a (110)-oriented pyrochlore In<sub>2</sub>Ru<sub>2</sub>O<sub>7</sub> surface was studied in r2SCAN, where its surface energy equals 1.49 J/m2.

Within r2SCAN, a (10-14)-oriented Zr<sub>2</sub>CN surface (space group R-3m, rhombohedral) is found to have a surface energy of 1.60 J/m2.